DFT results

With r²SCAN, we obtain for a neutral tellurium vacancy (VTe) in Sc<sub>6</sub>GeTe<sub>5</sub> (C2/m) a change of the net moment by a vacancy of 0.00 μB. Calculations on a neutral oxygen vacancy (VO) in monoclinic lanthanum tantalate with r²SCAN yield a change of the net moment by a vacancy of 0.00 μB. With r2SCAN+rVV10, we obtain for a neutral zinc vacancy (VZn) in Mg<sub>2</sub>CdZnS<sub>4</sub> (Pmn2<sub>1</sub>) a change of the net moment by a vacancy of 0.00 μB. With r2SCAN+rVV10, we obtain for a neutral Ge vacancy in LiBiGe3Te5 (R3m) a change of the net moment by a vacancy of 0.00 μB. With r2SCANh, we obtain for a neutral tellurium vacancy (VTe) in Al<sub>2</sub>GeTe (I-42d) a change of the net moment by a vacancy of 0.00 μB. With r²SCAN, we obtain for a neutral oxygen vacancy (Vac<sub>O</sub>) in alpha-PbBiVO<sub>5</sub> a change of the net moment by a vacancy of 0.00 μB. Calculations on a neutral selenium vacancy (VSe) in AgInTeSe (I2<sub>1</sub>2<sub>1</sub>2<sub>1</sub>) with r²SCAN yield a change of the net moment by a vacancy of 0.00 μB. With r²SCAN, we obtain for a neutral O vacancy in RuNbO4 (I41md) a change of the net moment by a vacancy of 0.01 μB. Calculations on a neutral Ga vacancy in Ga4AlSb5 (R3m) with r2SCAN+rVV10 yield a change of the net moment by a vacancy of 0.00 μB. Calculations on a neutral Se vacancy in Hg2SnSe4 (I-4) with r2SCAN+rVV10 yield a change of the net moment by a vacancy of 0.00 μB. With r²SCAN, we obtain for a neutral palladium vacancy (VPd) in Sc<sub>2</sub>Pd<sub>3</sub>Sn (P-3m1) a change of the net moment by a vacancy of 0.00 μB. Calculations on a neutral nitrogen vacancy (VN) in La<sub>6</sub>Pb<sub>3</sub>N<sub>2</sub> (I4/mmm) with r²SCAN yield a change of the net moment by a vacancy of 0.00 μB. With r²SCAN, we obtain for a neutral Nb vacancy in Cs2NbF6 (P-3m1) a change of the net moment by a vacancy of 0.08 μB. With r²SCAN, we obtain for a neutral oxygen vacancy (VO) in calcite-type scandium borate a change of the net moment by a vacancy of 0.00 μB. Calculations on a neutral carbon vacancy (VC) in Hf<sub>5</sub>TaC<sub>6</sub> (C2/m) with r²SCAN yield a change of the net moment by a vacancy of 0.00 μB. Calculations on a neutral N vacancy in La2WN3 (C2/m) with r²SCAN yield a change of the net moment by a vacancy of 0.93 μB.